DFT results

| Formula | Space group | Functional | Density of states within about 0.2 eV of the Fermi level [states/eV per atom] |
|---|---|---|---|
| In4AuCu | I422 | AM05 | 0.379 |